## Br1 Sb1 Sr2 in R-3m, antimony-site tin, site fraction 1/7
MS2 results
computed largest Eg near the Fermi energy: 0.751 eV
computed ε(lowest unoccupied) − ε(highest occupied): 0.000 eV

## ordered Ga0.2Al0.8As0.4Sb0.6 in I-4m2, gallium-site germanium, site fraction 1/5
DFT (PBEsol) results
ΔE_sub: 1.2 eV

## Ag7 Cu2 in C2/m
EAM (force field) results
V/N: 16 Å³ per atom

## HgZn2SSe2 in P1
DFT-LDA results
V/N: 23 Å³ per atom

## Si4 Ta3 Ti1 Zr1 in P2_1
r2SCAN meta-GGA results
V/N: 16 Å³ per atom

## La4 Mg3 Y1 in P4/mmm, (110)-oriented surface, slab thickness = 10.9 Å
r2SCAN meta-GGA results
work function φ: 2.9 eV

## indium antimonide in P3m1, indium-site gold, site fraction 1/18
PET-OMat-S+D3(BJ) (machine-learned potential) results
ΔE_sub: 0.9 eV

## Hf2TiSe2Te4, neutral Hf vacancy in a sheet, 27-atom cell
v2-sregTM results
remark: doubtful: the average over energy may be far from the value at the Fermi level itself, and can even change the other way
density of electronic states g(E) within roughly 0.4 eV on either side of the Fermi level: 0.272 states/eV per atom

## Ca1 Pt1 Si1 in P2_1/c, (010)-oriented surface, slab thickness = 8.6 Å
r2SCAN meta-GGA results
surface energy γ: 1.1 J/m^2

## S4 Se2 Sn3 in R3, two-dimensional crystal, 3-layer
GW (G0W0 from r2SCAN) results
computed Eg (direct): 2.453 eV

## Hf1 Sb4 Ta3 in R3
r2SCAN+SOC results
density of electronic states g(E) within roughly 0.4 eV on either side of the Fermi level: 0.570 states/eV per atom
formation energy referenced to the P213 phases of HfSb and TaSb: 0.542 meV/atom

## Ba2Ca3Ag2 in C2/m
DFT-LDA results
computed bandgap energy: 0.0 eV

## Ge4 Pd3 Rh1 in Pm, neutral vacant palladium site (site 3 of 3), 32-atom host supercell, chemical potentials taken from the elemental phases
DFT (PBEsol) results
energy of formation: 1.8 eV

## Ga2 Se1 Si1 in I-42d
MS-PBEl results
remark: doubtful
me*: 0.09 m_e

## Ir5 Ru4 V4 in I4/m
DFT (PBEsol) results
density of electronic states g(E) within roughly 0.4 eV on either side of the Fermi level: 0.919 states/eV per atom
shear modulus (VRH average): 156.8 GPa
E_Hill: 403.1 GPa
elastic tensor component C11: 486.8 GPa
elastic tensor component C12: 208.7 GPa
elastic tensor component C13: 240.8 GPa

## chalcopyrite silver aluminum sulfide, aluminum-site tungsten, site fraction 1/10
MS0 results
remark: doubtful: it includes the strain energy of another functional's geometry
ΔE_sub: 5.1 eV

## Sb2 Se2 Te1 in R-3m, antimony-site vanadium, site fraction 1/14
rVV10 results
net spin magnetic moment per cell: 2 Bohr magnetons
maximum atom-resolved spin moment: 1.973 Bohr magnetons

## Ba1 La2 Mg3 in P4/mmm
r2SCAN meta-GGA results
ΔHf: -0.1 eV atom⁻¹

## As2 Cd1 Cs2 Sr1 in P-4m2
r2SCAN meta-GGA results
unit-cell edge length a: 5.016 angstrom
c lattice constant: 8.567 angstrom

## Ga2 Ir1 Zr1 in Cmcm
TASK results
density of electronic states g(E) within roughly 0.4 eV on either side of the Fermi level: 0.367 states/eV per atom

## In1 N1 Sc2 in P6_3/mmc, (10-10)-oriented surface, slab thickness = 14.0 Å
r2SCAN meta-GGA results
density of electronic states g(E) within roughly 0.2 eV on either side of the Fermi level: 0.636 states/eV per atom

## Sn1 Ti2 in P6_3/mmc
SCAN+rVV10 results
density of electronic states g(E) within roughly 0.4 eV on either side of the Fermi level: 0.793 states/eV per atom

## TiCoNi2Si2 in P21/m, (100) surface, 11.4 Å film
mBEEF results
remark: doubtful: it includes the strain energy of another functional's geometry
surface energy γ: 2.0 J/m^2

## ordered Hf0.5Zr0.5N in Pmmn, neutral vacant nitrogen site, 32-atom host supercell, chemical potentials taken from the elemental phases
PET-OMat-S (machine-learned potential) results
energy of formation: 3.4 eV